DFT results

Within r2SCAN shifted to the HSE06 gap, SmPuN2Br [#11] is found to have a nb(589 nm) of 2.89, a n(589 nm) at 32° from the a axis of 2.37 and a refractive index (589 nm, 13° from c) of 2.63.

Within r2SCAN shifted to the HSE06 gap, Ca2AgCoN2 [#47] is found to have an index of refraction for a-polarized light (589 nm) of 4.04, a nb(589 nm) of 3.52 and a real part of the refractive index for E ∥ c at 589 nm of 2.81.

PbPtBr6 [#15] was studied in r2SCAN+rVV10 shifted to the HSE06 gap, where its refractive index (589 nm, 26° from c) equals 2.64, its nb(589 nm) equals 2.76 and its n(589 nm) at 28° from the a axis equals 2.78.

Tb3NS3 [#62] was studied in r2SCAN shifted to the HSE06 gap, where its index of refraction for a-polarized light (589 nm) equals 2.68, its nb(589 nm) equals 2.69 and its real part of the refractive index for E ∥ c at 589 nm equals 2.67.

CoC8O4F4·4H2O [#2] was studied in r2SCAN+U+rVV10 shifted to the HSE06 gap, where its n(589 nm) at 44° from the a axis equals 1.52, its index of refraction at 13° to the b-axis for a wavelength of 589 nm equals 1.80 and its refractive index (589 nm, 44° from c) equals 1.84.

Within r2SCAN+rVV10 shifted to the HSE06 gap, ZrS2Br12 [#166] is found to have a RI at 589 nm (polarization ⊥ c) of 2.67 and a real part of the refractive index for E ∥ c at 589 nm of 2.17.

Ba2CmO4 [#55] was studied in r2SCAN shifted to the HSE06 gap, where its index of refraction for a-polarized light (589 nm) equals 1.87, its nb(589 nm) equals 2.39 and its real part of the refractive index for E ∥ c at 589 nm equals 1.95.

RbPbInCl6 [P-31c] was studied in r2SCAN+rVV10 shifted to the HSE06 gap, where its RI at 589 nm (polarization ⊥ c) equals 1.81 and its real part of the refractive index for E ∥ c at 589 nm equals 1.76.

Within r2SCAN shifted to the HSE06 gap, NaYGeO4 [#62] is found to have an index of refraction for a-polarized light (589 nm) of 1.75, a nb(589 nm) of 1.73 and a real part of the refractive index for E ∥ c at 589 nm of 1.74.

Rb2U3O8(TeO3)2 [P-1] was studied in r2SCAN shifted to the HSE06 gap, where its refractive index (589 nm, 9° from c) equals 1.85, its index of refraction at 47° to the b-axis for a wavelength of 589 nm equals 1.92 and its n(589 nm) at 35° from the a axis equals 1.96.

LiFeBO3 [P1] was studied in r2SCAN+U shifted to the HSE06 gap, where its principal refractive index at 589 nm (axis close to the bc-plane normal) equals 1.75, its index of refraction at 7° to the b-axis for a wavelength of 589 nm equals 1.79 and its RI at 589 nm (close to the ab-plane normal) equals 1.79.

VOF2 [#5] was studied in r2SCAN+U shifted to the HSE06 gap, where its principal refractive index at 589 nm (axis close to the bc-plane normal) equals 1.66, its refractive index (589 nm, 3° from c) equals 1.98 and its nb(589 nm) equals 1.99.